Calculated properties

| formula | system | theory | remark | result |
|---|---|---|---|---|
| otherwise H-covered Si(110) | band of the Si-Cl stretch of Cl bonded to Si (one mode per cell) at the reacting site after the step SiH2Cl2(g) → SiH2Cl* + Cl* (at two bonded surface atoms (bare Ge and bare Ge)), 1.3 nm² cell | rev-vdW-DF2 | the product may have lower forms | average length of the bonds undergoing the stretching vibration 2.078 Å |
| alpha-cristobalite SiO₂ (101) surface carrying 4.9 × 10¹⁴ single silanols/cm² | band of the Zr-O stretch of O bonded to Hf and Zr (mixed with the skeletal bend at Hf bonded to five O; skeletal bend at Zr bonded to three Cl and two O; one mode per cell) at the reacting site after the step Hf-O-H* + ZrCl4 → Hf-O-ZrCl3* + HCl (earlier: HfCl4 binds at O-H and loses Cl as HCl, then H2O replaces the grafted group's Cl with OH, releasing HCl (three times)), 1.6 nm² cell | r2SCAN+rVV10 | the product may have lower forms | average length of the bonds undergoing the stretching vibration 1.948 Å; Cartesian interatomic force constant along the bond 16.5 eV/Å² |
| bare (0001) facet of β-phase Si₃N₄ | band of the C-H stretch of CH3 bonded to C (the highest in wavenumber of 3 such; one mode per cell) at the reacting site after the step Hf(NEtMe)4 → Hf(NEtMe)3* + NEtMe*, 1.5 nm² cell | rev-vdW-DF2 | the product may have lower forms | average length of the bonds undergoing the stretching vibration 1.099 Å |
| hydroxylated monoclinic HfO₂(1̄11) with terminal and bridging OH densities of 2.3 and 2.3 nm⁻² respectively | band of the Hf-O stretch of OH bonded to Hf (one mode per cell) at the reacting site before the step O-H* + MoO2Cl2 → O-MoO2Cl* + HCl, 1.3 nm² cell | GGA-PBEsol | - | average length of the bonds undergoing the stretching vibration 2.049 Å |
| amorphous Al2O3 with 7.2 OH per nm² | band of the symmetric Si-C stretch of CH3 bonded to Si (mixed with the motion of the slab's own bonds; rock of CH3 bonded to Si; one mode per cell) at the reacting site after the step O-H* + SiMe3(NMe2) → O-SiMe3* + HNMe2, 1.1 nm² cell | GGA-PBEsol | one small patch, and a learned potential made the glass; the product may have lower forms | average length of the bonds undergoing the stretching vibration 1.877 Å |
| bare ruthenium (0001) substrate | band of the antisymmetric Ru-N stretch of NH bonded to N and two Ru (mixed with the skeletal bend at NH bonded to N and two Ru; one mode per cell) at the reacting site after the step N2H4 → NHNH2* + H* (N2H4 dissociates at a bond to H), 1.0 nm² cell | rev-vdW-DF2 | the product may have lower forms | average length of the bonds undergoing the stretching vibration 2.117 Å |